DFT results

Task: estimate the LDA result for ScBr2I (C2/m) (remark: doubtful).
Answer: electron effective mass m* 1.34 m_e